Calculated properties

Calculations on gaseous PCl2(NCO) (name: dichloro(isocyanato)phosphine) with binary-encounter-Bethe (BEB) theory on G0W0 levels//ωB97X-D3(BJ) (remark: not checked against measurements) yield an electron-impact ionization rate coefficient (Maxwellian electrons, kT = 2 eV) of 2.4e-16 m³/s, an electron-impact ionization rate coefficient (Maxwellian electrons, kT = 3 eV) of 2.3e-15 m³/s, an electron-impact ionization rate coefficient (Maxwellian electrons, kT = 5 eV) of 1.6e-14 m³/s and an electron-impact ionization rate coefficient (Maxwellian electrons, kT = 10 eV) of 9.2e-14 m³/s. With a mean-field microkinetic model on optB88-vdW//rev-vdW-DF2 (worse than guessing on published processes), we obtain for thermal atomic layer deposition of NiSi on the Ni/Si-terminated NiSi(111) surface using sequential bis(ethylcyclopentadienyl)nickel, Si2Cl6 and H2 pulses (doses: 10 Pa for 2 s then 100 Pa for 10 s then 100 Pa for 10 s, with 5 s purges) (remark: this model missed its lab check; growth from the precursor alone may be false; the model has no sink for the precursor's carbon, so any that stays limits growth; no growth of NiSi; that may be false, as this functional puts deposition too far uphill; not yet steady) a net Ni growth per cycle (200 °C) of 0.00 atoms/nm² and a net Si growth per cycle (200 °C) of 0.00 atoms/nm². Calculations on the reaction Cu(dmap)2(g) + [Al(N(CH3)2)3]2(g) → Cu(s) + 2 Al(N(CH3)2)2(dmap)(g) + 2 CH3NCH2(g) + H2(g) (dmap: 1-dimethylamino-2-propoxide) with ωB97M-V with measured sublimation enthalpies (remark: this method missed its lab check) yield a reaction enthalpy at 298 K of 0.24 eV. With r2SCAN+rVV10, we obtain for the reaction NH2(surface) + 1/2 F2(g) → F(surface) + 1/2 N2(g) + H2(g) on GaN(10-10) whose top Ga and N atoms carry one NH2 and one H respectively, after F has displaced 1.0 NH2 per nm² (0.99 nm² surface cell) (remark: not checked against measurements) a mean reaction energy (from zero up to this coverage) of -2.78 eV. With B3LYP-D4/C-PCM, we obtain for the second intermediate in the aqueous oxidation of the Ge-Si bond of GeH2(OH)-SiH3 (a cluster model of SiGe) by H2O2 with HCl (3 further explicit waters, etchant at 1 mol/L, its parts already together, multistep oxidation; at this point: with the bond broken and nothing in its place) a Ge-Si distance (bond to the leaving group) of 4.926 Å. Calculations on K on Al's site in wurtzite AlN in P63mc (charge -1, spin 1/2, about Cs symmetry, nucleus: Al with 4 N at 1.88 to 1.90 Å, 3.2 Å from the atom with the most spin, mean of 2 alike) with PBEsol on HSE06 geometries yield a quadrupole coupling eQVzz/h of ²⁷Al of 2.15 MHz and a net spin on the atom (in its Voronoi cell) of 0.000 electrons. Calculations on an In atom (bonded to 5 O; 3.96 Å from the defect) at interstitial H (charge -1; as H on metal; nearest metals Zn at 1.6 Å, Zn at 1.8 Å, Zn at 2.9 Å, In at 2.9 Å and In at 3.1 Å) in a-InZnO (In:Zn = 2:1) with r2SCAN (remark: such values missed their lab check, which had only other elements; a learned potential made the glass; usually not the lowest form at this charge) yield a quadrupole coupling C_Q of ¹¹⁵In of -68 MHz and a field-gradient asymmetry η of 0.73. With r2SCAN, we obtain for interstitial H near the interface of amorphous ZrO2 on amorphous Al2O3 (1.4 Å into the amorphous Al2O3 from interface 2, bonded to 1 O at charge +1, bonded to 1 Zr at charge -1) (remark: one site in one model; includes a wider rearrangement of the stack; its depth differs with its charge; the same calculation in HSE06 missed its lab check) a transition level above valence band of amorphous ZrO2 (+1/-1) of 3.30 eV. With non-spin-polarized r2SCAN+rVV10//rev-vdW-DF2, we obtain for the reaction AlH2(acac)* → AlH2* + acac* on Ni2Al3(10-11) (acac: acetylacetonate) (remark: the same calculation in rev-vdW-DF2 missed its lab check; these minima needn't be the lowest) a forward barrier from the local minimum just before the transition state of 0.437 eV and a reverse barrier from the local minimum just after the transition state of 0.065 eV. Calculations on the gas-phase dissociative electron attachment e⁻ + MoCpMe2 → MoMe2 + Cp⁻ with CCSD(T)//ωB97X-D3(BJ) (remark: not checked against measurements; a ground state's spin is unsure) yield a thermochemical threshold energy at 0 K of 1.66 eV. With optB88-vdW//rev-vdW-DF2, we obtain for the reaction SiCH3* + H* → CH4* + Si* on Sc/Si-terminated ScSi(010) (axes c < a < b) (remark: the same calculation in rev-vdW-DF2 missed its lab check; only an estimate, as no saddle converged) an activation barrier from the separately adsorbed reactants of 1.13 eV. With r2SCAN+rVV10, we obtain for the band of the O-H stretch of weakly hydrogen-bonded OH bonded to Si (the lower in wavenumber of 2 such; 3 modes per cell) at the reacting site before the step O-SiMe3* + Al2Me6 → O-Al2Me5* + SiMe4 (earlier: SiMe3(NMe2) binds at O-H and loses NMe2 as HNMe2) on low-cristobalite SiO2(101) (single-silanol coverage: 4.9 nm⁻²) (cell area 1.6 nm²) (remark: such values missed their lab check in r2SCAN+rVV10; rough for a hydrogen-bonded group) an anharmonic wavenumber (Morse estimate) of 3494 cm-1.